First-principles data

HfIr5Ga2 in I4/mmm | r2SCAN | density 18.20 g/cm³ | cohesive energy 6.59 eV/atom | states at Fermi level 0.352 per eV per atom
rhombohedral Mg₂Pt₃O₈ in R3̄m | r2SCAN | density 8.23 g/cm³ | cohesive energy 4.54 eV/atom